Calculated properties

rev-vdW-DF2 run on the reaction SiHCl3* → SiHCl2* + Cl* on Si-terminated C54-TiSi2(111) precovered with 8.8 CH3 per nm², 1.36 nm² cell (remark: the surface itself rearranges; the layer rearranges into a higher form than its reference, and a lower one may exist; may include a further rebuilding of the surface; a lower path may have been missed) finished: silicon-chlorine distance in the activated complex (bond being broken) = 2.47 Å, rigid-slab imaginary frequency at the first-order saddle point, given as a positive number = 61 cm-1, net adsorbate charge at the transition state from Bader analysis = -0.52 e, zero-point energy correction to the forward activation energy = -0.05 eV
rev-vdW-DF2 run on dissociation of adsorbed SiCl₄ into adsorbed SiCl₃ and adsorbed Cl on the Si-terminated (110) surface of Mo₃Si precovered with 7.4 Cl per nm², 1.35 nm² cell (remark: the layer rearranges into a higher form than its reference, and a lower one may exist) finished: silicon-chlorine distance in the activated complex (bond being broken) = 2.46 Å, rigid-slab imaginary frequency at the first-order saddle point, given as a positive number = 72 cm-1, net adsorbate charge at the transition state from Bader analysis = -0.39 e, zero-point energy correction to the forward activation energy = -0.02 eV
rev-vdW-DF2 run on the reaction SiHCl3* → SiHCl2* + Cl* on Si-terminated PtSi(011) (axes b < a < c) precovered with 3.8 CH2CHCH2 per nm², 1.58 nm² cell (remark: the barrier may be too high, as the path starts above the reactants' lowest state; the layer rearranges into a higher form than its reference, and a lower one may exist; DFT didn't follow the whole path) finished: silicon-chlorine distance in the activated complex (bond being broken) = 2.15 Å, rigid-slab imaginary frequency at the first-order saddle point, given as a positive number = 95 cm-1, net adsorbate charge at the transition state from Bader analysis = -0.35 e, zero-point energy correction to the forward activation energy = -0.03 eV
rev-vdW-DF2 run on surface reaction SiCl₃F(a) → SiCl₂F(a) + Cl(a) on the Si termination of HfSi(210) (unit cell axes b < c < a) (remark: the saddle is mainly another motion than the bond's breaking) finished: silicon-chlorine distance in the activated complex (bond being broken) = 2.09 Å, rigid-slab imaginary frequency at the first-order saddle point, given as a positive number = 86 cm-1, net adsorbate charge at the transition state from Bader analysis = -0.28 e, zero-point energy correction to the forward activation energy = -0.02 eV